With r2SCAN+rVV10, we obtain for a surface Hf atom (bonded to 6 O, and to F of the adsorbate; 1.1 Å below the adsorbate-free surface's top heavy atom) beside intact adsorbed MoF6 on hydroxylated m-HfO2(001) at a bridging OH coverage of 7.6 nm⁻² (adsorbate coverage of 0.95 per nm²) (remark: at best metastable, as a reacted form is lower) a smallest bonded Hf–O distance of 2.04 angstrom, a distance from Hf to its farthest bonded O neighbor of 2.23 angstrom and a Hf(surface)-F(adsorbate) bond distance of 2.16 angstrom.